Simulation summary

We ran B3LYP-D4/C-PCM with no outer waters on [Hf(NO3)(OH)3(H2O)3] dissolved in water (capped octahedral, singlet, ligand bound by 1 O; ligand, in any protonation state: nitrate) and found that its highest normal-mode frequency (harmonic) is 3826 cm-1.
We ran rev-vdW-DF2 on atomic Cu adsorbed on Al-terminated θ-CuAl2(001) precovered with 15.7 Al per nm² (1.46 nm² surface supercell) (remark: this method missed its lab check on clean surfaces; the surface itself rearranges; an adsorbed state may be short-lived) and found that its formation energy against Cu(s) is -0.26 eV and its ΔE_ads relative to the clean surface (positive = weaker adsorption) is -0.66 eV.
We ran HSE06 on r2SCAN geometries on an H atom (of a hydroxyl; nearest O at 0.978 and 1.75 Å; its O has In at 2.12 Å (which has 6 O), In at 2.23 Å (5 O), In at 2.58 Å (5 O)) at interstitial H (charge -1; as a hydroxyl; nearest metals Ga at 2.4 Å, In at 2.6 Å, In at 2.7 Å, Ga at 2.7 Å and Ga at 2.9 Å) in amorphous InGaZnO4 of low density (5.53 g/cm³) (remark: such values missed their lab check, which had only other elements; a learned potential made the glass; metals trap two of the electrons, and in HSE06 such forms are almost never as stable as charge +1) and found that its electric quadrupole coupling constant C_Q of the ²H nucleus is 0.247 MHz and its asymmetry ηQ of the quadrupole coupling tensor is 0.10.
When an In atom (bonded to 6 O at 2.10 to 2.34 Å) in In2O3 in the amorphous phase (sample 3, generated by quenching, no defect introduced) is calculated with DFT (r2SCAN) (remark: such values missed their lab check, which had only other elements; a learned potential made the glass), the quadrupole coupling constant C_Q of ¹¹⁵In is 152 MHz and the asymmetry ηQ of the quadrupole coupling tensor is 0.77.
When gaseous Co(iPr-amd) (name: (N,N'-diisopropylacetamidinato)cobalt) is calculated with ωB97M-V//ωB97X-D3(BJ) (remark: not checked against measurements), the IE_v is 6.09 eV, the adiabatic IE is 5.85 eV and the VEA is 0.25 eV.
We ran HSE06+rVV10 on r2SCAN+rVV10 geometries on one Sn atom on substrate-free monolayer 1H-MoSe2 with a Mo-centred vacancy including three of its first-shell Se atoms (cut from the top face) (remark: the same calculation in r2SCAN+rVV10 missed its lab check; the top is a crossing of two electronic states) and found that its transition-state energy relative to the isolated atom, for passage through the sheet is -3.23 eV and its transition-state energy for passing through the sheet, relative to an adatom on the pristine sheet is -2.11 eV.
We ran r2SCAN-D4//ωB97X-D3(BJ) on the gas-phase ion-pair formation e⁻ + HfOBr → HfO⁺ + Br⁻ + e⁻ (remark: not checked against measurements) and found that its thermochemical onset at 0 K is 8.39 eV.
We ran HSE06 on r2SCAN geometries on an O atom (bonded to 1 In and 2 Ga; to 2 In and 2 Ga without the defect; 2.98 Å from the defect) at an O vacancy (charge +2; the missing O was bonded to 2 In and 2 Ga; nearest metals Ga at 2.0 Å, In at 2.4 Å, In at 3.0 Å, Ga at 3.1 Å and In at 3.3 Å) in amorphous InGaO_x (In/Ga = 1/5) (remark: such values missed their lab check; a learned potential made the glass; includes a lasting rearrangement of the glass) and found that its ¹⁷O quadrupole coupling C_Q (eQV_zz/h) is 5.44 MHz.
When Mo(CO)3 adsorbed on Mo(110) is calculated with rev-vdW-DF2, the shortest Mo(adsorbate)–Mo(surface) bond length is 2.57 angstrom, the d_min(C–Mo), adsorbate C to surface Mo is 2.03 angstrom, the d_min(O–Mo), adsorbate O to surface Mo is 2.09 angstrom, the maximum Mo–C bond distance in the adsorbate is 2.48 angstrom, the maximum C–O bond distance in the adsorbate is 1.34 angstrom and the Mo-O bond length of the adsorbed species is 2.11 angstrom.
When the electron-impact fragmentation of BeBr2 gas into the cation BeBr⁺ and the atomic anion Br⁻ is calculated with ωB97M-V//ωB97X-D3(BJ) (remark: not checked against measurements), the thermochemical onset at 0 K is 9.98 eV.
We ran scalar-relativistic Hartree-Fock on an isolated neutral B–Rb atom pair (pair energy minus the sum of the isolated-atom energies, lowest state found) (remark: not checked against measurements) and found that its interatomic potential energy U(r) at r = 0.9 Å is 72.83 eV, its interatomic potential energy U(r) at r = 1 Å is 47.92 eV, its interatomic potential energy U(r) at r = 1.1 Å is 31.82 eV, its interatomic potential energy U(r) at r = 1.2 Å is 21.52 eV, its interatomic potential energy U(r) at r = 1.3 Å is 14.94 eV and its interatomic potential energy U(r) at r = 1.4 Å is 10.69 eV.
We ran HSE06 on r2SCAN geometries on Ga on C's site at the coherent twin boundary on (111) in C (Fd-3m) (charge 0, with its carrier, as in a heavily doped crystal) (remark: not checked against measurements; the cell has little or no gap) and found that its E_seg at the site nearest the fault plane, negative for binding is -0.361 eV.
We ran ωB97M-V//PBE0-D3(BJ) on the gas-phase reaction Al(CH3CH(CH2)CH3)2(Me-amd) → Al(CH3NC(CH2)NCH3)(CH3CH(CH2)CH3) + CH3CH(CH3)CH3 (Me-amd: N,N'-dimethylacetamidinate) (remark: this method missed its lab check on main-group barriers) and found that its ΔH‡ at 298 K for one step is 247.6 kJ/mol.
When an O atom (bonded to 3 In; 3.06 Å from the defect) at an O vacancy holding one H (charge +1; as H on metal; the missing O was bonded to 2 In, 1 Ga and 1 Zn; nearest metals In at 2.1 Å, Zn at 2.2 Å, In at 2.2 Å, Ga at 2.4 Å and In at 3.6 Å) in amorphous multicomponent oxide with In, Ga and Zn cations in a mole ratio of 10:1:1 is calculated with LAK on r2SCAN geometries (remark: such values missed their lab check; a learned potential made the glass), the ¹⁷O quadrupole coupling C_Q (eQV_zz/h) is 3.77 MHz.
When F_i in low quartz (SiO2) (charge 0, spin 1/2, about C1 symmetry, nucleus: Si with 4 O at 1.61 to 1.62 Å, 6.52 Å from the atom with the most spin) is calculated with hybrid DFT (HSE06) (remark: the isotropic part lacks core polarization), the eigenvalue of A(²⁹Si) closest to zero is -1.08 MHz, the ²⁹Si hyperfine parameter A2 (principal values ordered by magnitude) is -1.10 MHz and the largest-magnitude principal component of A(²⁹Si) is -1.74 MHz.
We ran transition-state theory on ωB97M-V//r2SCAN+rVV10 on the reaction O-H* + HfCl4 → O-HfCl3* + HCl (first ligand exchange) on GaAs(110), with one OH on each top Ga and one H on each top As (1.35 nm² cell) (remark: r2SCAN+rVV10 missed its lab check on barriers; the products lie above the transition state) and found that its log₁₀ of the first-order rate constant for reaction from the adsorbed state, in s⁻¹, at 100 °C is 5.0, its log₁₀ of the first-order rate constant for reaction from the adsorbed state, in s⁻¹, at 200 °C is 6.7, its log₁₀ of the first-order rate constant for reaction from the adsorbed state, in s⁻¹, at 300 °C is 7.8 and its log₁₀ of the first-order rate constant for reaction from the adsorbed state, in s⁻¹, at 400 °C is 8.5.
We ran DFT (r2SCAN) on Mn on Si's site in diamond cubic Si (Fd-3m) (net spin 3 μB at charge 0 and 4 μB at charge -1) (remark: may be a broken-symmetry spin state; the carrier changes its orbital on the way; other motions may carry the capture; such barriers missed their lab check, and real ones can be far lower) and found that its activation barrier for capture of a hole at charge -1, Marcus model is 0.67 eV.
We ran ωB97M-V/SMD//B3LYP-D4 on the reaction of H2SO4 with Al(OH)2(H2O)–OAl(OH)2(H2O) (model compound for Al2O3) that cleaves the Al–O linkage in aqueous solution (with 3 extra waters treated explicitly, 1 mol L⁻¹ preassembled etchant, metal first coordinates the incoming group) (remark: this method missed its lab check; the metal has fewer neighbors than in many solids, so may react far more easily than its film; the metal may hold too few waters; ωB97M-V's barriers on metals are below measured ones; forms with a further bridge, which can be much lower, were left out) and found that its gas-phase electronic component of the free-energy barrier at 25 °C is 49.5 kJ/mol, its continuum solvation term of the activation Gibbs energy ΔG‡ at 25 °C is 19.4 kJ/mol, its zero-point vibrational energy (ZPVE) contribution to the Gibbs energy of activation at 25 °C is -6.5 kJ/mol, its thermal correction to ΔH‡ at 25 °C (ZPE not included) is -5.2 kJ/mol and its −TΔ‡S (25 °C) is 11.8 kJ/mol.
We ran binary-encounter-Bethe (BEB) theory on Hartree-Fock orbitals with an ωB97M-V threshold on gaseous FeO2 (name: iron dioxide) (remark: not checked against measurements; its ionization threshold is unsure; Hartree-Fock's electronic state may differ from DFT's; a ground state's spin is unsure) and found that its Maxwell-averaged electron ionisation rate coefficient ⟨σv⟩ at Te = 2 eV is 8.4e-17 m³/s, its Maxwell-averaged electron ionisation rate coefficient ⟨σv⟩ at Te = 3 eV is 8e-16 m³/s, its Maxwell-averaged electron ionisation rate coefficient ⟨σv⟩ at Te = 5 eV is 5.8e-15 m³/s and its Maxwell-averaged electron ionisation rate coefficient ⟨σv⟩ at Te = 10 eV is 3.3e-14 m³/s.
When the HfF2(OH)⁺ + OH + 2e⁻ channel in electron ionization of gas-phase HfF2(OH)2 is calculated with PBE0-D3(BJ)//ωB97X-D3(BJ) (remark: not checked against measurements), the thermochemical onset at 0 K is 13.02 eV.
We ran optB88-vdW//rev-vdW-DF2 on the reaction CoH(PF3)* → Co(PF3)* + H* on Co/Si-terminated CoSi(100) (remark: the same calculation in rev-vdW-DF2 missed its lab check) and found that its barrier height from the adsorbed reactant to the transition state is 0.48 eV.
We ran dielectric-dependent r2SCAN hybrid on r2SCAN geometries on the 1/2⟨110⟩{001} edge dislocation in BP (F-43m) (Burgers vector 1/2⟨110⟩, line along ⟨110⟩, glide plane (001), core structure: 5/7 ring, dipole array with cores 15 Å apart) (remark: not checked against measurements; the crystal between the cell's cores is strongly sheared) and found that its mean line energy of the B and P cores, including core and elastic contributions is 2.020 eV/Å.
When the N_C–N_i center in 4H-SiC (4H structure, charge state 0, at the carbon site coordinated by 4 silicon atoms at 1.88 to 1.90 Å) is calculated with DFT (r2SCAN) (remark: such values missed their lab check), the average C 1s BE shift vs. the defect-free crystal in the initial-state approximation (2 atoms 3.2 Å from the defect centre, highest-valued of 4 groups at this distance) is -0.11 eV.
When an ordered monolayer of the amine C8H19N (R-NH2 → RNH2*, R = octyl) on bare monoclinic WO3(001) (1.84 molecules per nm², 1 per cell) is calculated with r2SCAN+rVV10 on rev-vdW-DF2 geometries (remark: this kind of calculation missed its lab check; such changes were mostly too negative), the ΔWF upon coating (vacuum-level offset, band bending not included) is -1.28 eV.